| Crystal | Space group | System | Method | Energy relative to the unstrained cell [meV/atom] | Mean in-plane stress, positive in tension [GPa] |
|---|---|---|---|---|---|
| Hg4S2TeSe | P-4m2 | +2.4% biaxial strain in the (110) plane | Stillinger-Weber (force field) | 6.224 | 1.468 |